Calculated properties

Within r²SCAN+rVV10, S4 Sn1 Ti1 (C2/m, No. 12) (remark: has imaginary modes) is found to have a most imaginary phonon frequency of -103 cm^-1. Within r²SCAN+rVV10, Cs1 H3 Mg1 N2 (Pnma, No. 62) is found to have a N–H nearest-neighbor distance of 1.02 Å, a Mg–N nearest-neighbor distance of 2.09 Å and a Cs–N nearest-neighbor distance of 3.19 Å. Within r²SCAN, ZrCo2Si2 (I4/mmm) (remark: without LO-TO splitting) is found to have a highest optical phonon frequency at Γ of 510 cm^-1. Electrons in Ag2CuTaTe4 (P-42m) was studied in r²SCAN+SOC (remark: The undoped crystal's own electrons and holes change the coefficient by 10 μV/K or more up to 10¹⁸ per cm³ at 900 K, and the second set's often at heavier doping and lower temperature too. Those values hang on the gap, and on giving electrons and holes the same relaxation time. r2SCAN usually makes a gap too narrow. HSE06 gives these bands a gap of 1.63 eV), where its thermoelectric power (TEP) at 900 K with doping of 1e+18 per cubic centimetre equals -698 μV K⁻¹, its thermoelectric power (TEP) at 900 K with doping of 1e+19 per cubic centimetre equals -534 μV K⁻¹, its thermoelectric power (TEP) at 900 K with doping of 1e+20 per cubic centimetre equals -337 μV K⁻¹ and its thermoelectric power (TEP) at 900 K with doping of 1e+21 per cubic centimetre equals -149 μV K⁻¹. CaMg2TeO6 (R3) (at 300 K) was studied in r²SCAN, where its lattice thermal conductivity κ_L in the a direction equals 7.2 W/m·K, its lattice thermal conductivity κ_l in the b direction equals 7.2 W/m·K and its LTC along the c-axis equals 6.2 W/m·K. Within r²SCAN, N5 Nb1 Sr5 (Pbcm, No. 57) is found to have a specific isochoric heat capacity c_v at T = 298 K of 0.388 kJ/(kg K). Ba1 Na2 O4 Ti1 (I-42m, No. 121) was studied in r²SCAN, where its ω_max equals 777 cm^-1, its zone-center wavenumber ν_LO of the highest longitudinal mode equals 777 cm^-1, its arithmetic mean of the phonon frequencies equals 303 cm^-1, its first-moment Debye temperature equals 582 K, its widest phononic band gap equals 226 cm^-1 and its zero-point vibrational energy (ZPVE) equals 56.4 meV per atom. BaMnSbF (P4/nmm) (at 300 K) was studied in r²SCAN+rVV10, where its phonon frequency below which 50% of the heat is carried for a grain size of 100 nm equals 60 cm^-1 and its phonon frequency below which 90% of the heat is carried for a grain size of 100 nm equals 109 cm^-1. Within PBEsol+SOC, Ir1 Sc3 Te2 Zr3 (P-62m, No. 189) is found to have an a-axis resistivity at 300 K of 170 micro-ohm cm and a ρ (I ∥ c) at 300 K of 47 micro-ohm cm. Within r²SCAN+rVV10, Ge1 Se3 Te1 Zr1 (Cmc21, No. 36) is found to have a single-axis rms displacement u_rms (Zr, 298 K) of 0.088 Å, a single-axis rms displacement u_rms (Ge, 298 K) of 0.099 Å, a single-axis rms displacement u_rms (Te, 298 K) of 0.107 Å and a single-axis rms displacement u_rms (Se, 298 K) of 0.102 Å. Within r²SCAN, HoAsO4 (I41/amd) is found to have a clamped-ion dielectric permittivity ε(∞) of 3.36, an ionic dielectric constant of 5.86, an optical index n of 1.83, a n_max − n_min of 0.115, a reflectance R (hν < E_g) of 0.086 and an optical polarizability of 8.12 Å³ per formula unit. Within r²SCAN, Ca1 Mg1 O4 Sn1 (Imma, No. 74) (temp. 300 K) is found to have a cubic anharmonic force as a percentage of the harmonic force at classical thermal displacements of 16, a four-phonon scattering as a percentage of all scattering of heat-carrying phonons of 3 and a percent of lattice heat conduction due to interband phonon tunneling of 6. Holes in K2NiF4-type dicalcium germanate (I4/mmm, No. 139) was studied in HSE06+SOC, where its thermoelectric power (TEP) at 600 K with doping of 1e+18 per cubic centimetre equals 715 μV K⁻¹, its thermoelectric power (TEP) at 600 K with doping of 1e+19 per cubic centimetre equals 517 μV K⁻¹, its thermoelectric power (TEP) at 600 K with doping of 1e+20 per cubic centimetre equals 321 μV K⁻¹ and its thermoelectric power (TEP) at 600 K with doping of 1e+21 per cubic centimetre equals 142 μV K⁻¹. Within r²SCAN, Cu7 Ni1 (Fm-3m, No. 225) is found to have a single-axis rms displacement u_rms (Ni, 298 K) of 0.074 Å and a single-axis rms displacement u_rms (Cu, 298 K) of 0.076 Å. Within HSE06, Ba1 P1 (P-62m, No. 189) is found to have a clamped-ion dielectric permittivity ε(∞) of 6.65, an optical index n of 2.58, a n_max − n_min of 0.336, a reflectance R (hν < E_g) of 0.195 and an optical polarizability of 10.3 Å³ per formula unit. Within r²SCAN+SOC, Sr2ZnSbP (Cmc21) (remark: The undoped crystal's own electrons and holes change the coefficient by 10 μV/K or more up to 10¹⁸ per cm³ at 600 K and up to 10¹⁹ at 900 K, and the second set's often at heavier doping and lower temperature too. Those values hang on the gap, and on giving electrons and holes the same relaxation time. r2SCAN usually makes a gap too narrow. HSE06 gives these bands a gap of 0.62 eV) is found to have a relaxation-time-normalized electrical conductivity of the undoped crystal at 300 K of 0.0020 ×10¹⁸ per Ω m s, a relaxation-time-normalized electrical conductivity of the undoped crystal at 600 K of 0.15 ×10¹⁸ per Ω m s and a relaxation-time-normalized electrical conductivity of the undoped crystal at 900 K of 0.78 ×10¹⁸ per Ω m s.